According to DFT-r2SCAN, ScAsP4 (space group P21/m) has a magnetic moment of 0.0 μB/atom.

According to DFT-PBE, half-Heusler MnPtSb has a magnetic moment of 1.3 μB/atom. In experiments on MnPtSb (F-43m), the saturation moment per atom is 1.38 μB (C1b, 0 K, slowly cooled from 850 C, ordered).

According to DFT-r2SCAN, ordered Na₀.₅Li₁.₅Ge (space group Pnma, #62) has a magnetic moment of 0.0 μB/atom.

According to DFT-r2SCAN, LaAgTiO₄ (space group P4/nmm, #129) has a magnetic moment of 0.0 μB/atom.

According to r²SCAN+rVV10, NbOSBr (space group C2/m, #12) has a magnetic moment of 0.0 μB/atom.

According to DFT-r2SCAN, CsTl₄Pb₃ (space group R3̄m, #166) has a magnetic moment of 0.0 μB/atom.

At the DFT-r2SCAN level, Zr₂PtZn (space group Fm3̄m, #225) shows a magnetic moment of 0.0 μB/atom.

At the DFT-r2SCAN level, ordered PtHg₀.₅Zn₀.₅ (space group Pmmm, #47) shows a magnetic moment of 0.0 μB/atom.

At the DFT-r2SCAN level, YAu₆ (space group R3̄, #148) shows a magnetic moment of 0.0 μB/atom.

At the r²SCAN+rVV10 level, ScCuAsP (space group P4/nmm, #129) shows a magnetic moment of 0.0 μB/atom.

At the HSE06+D3 level, GaSeCl (space group P63mc) shows a magnetic moment of 0.0 μB/atom.

At the DFT-r2SCAN level, Sc₂TcCu (space group P4/mmm, #123) shows a magnetic moment of 0.0 μB/atom.

According to DFT-r2SCAN, CaMnZnAs₂ (space group P3m1, #156) has a magnetic moment of 0.0 μB/atom.

At the optB86b-vdW level, Tl₃In₂F₇ (space group P312, #149) shows a magnetic moment of 0.0 μB/atom.

At the DFT-r2SCAN level, Cs₂BaCeO₄ (space group C2/m, #12) shows a magnetic moment of 0.0 μB/atom.

At the DFT-r2SCAN level, NaGe (space group C2/c) shows a magnetic moment of 0.0 μB/atom.

At the r²SCAN+D4 level, Bi₂Si₂Se₃I₂ (space group P3̄m1, #164) shows a magnetic moment of 0.0 μB/atom.

According to r²SCAN+rVV10, TlSbSe2 (space group P21/m) has a magnetic moment of 0.0 μB/atom.

According to DFT-PBEsol, Zr5Pb3Te (space group P63/mcm) has a magnetic moment of 0.0 μB/atom.

At the r²SCAN+rVV10 level, CuAu-type CuInS₂ shows a magnetic moment of 0.0 μB/atom.

At the DFT-r2SCAN level, GaAlO₃ (space group R3m, #160) shows a magnetic moment of 0.0 μB/atom.

According to DFT-r2SCAN, NaTiON (space group Pbcm, #57) has a magnetic moment of 0.0 μB/atom.

At the optB86b-vdW level, Ca₂LaP₂ (space group P3̄m1, #164) shows a magnetic moment of 0.0 μB/atom.

At the r²SCAN+rVV10 level, CuNbO₂ (space group P6̄m2, #187) shows a magnetic moment of 0.0 μB/atom.